{"compound": "Cr₈Ni₁₂B₆Sn₃", "space_group": "Fm3̄m", "method": "GGA-PBE", "lattice parameter a [angstrom]": 10.83}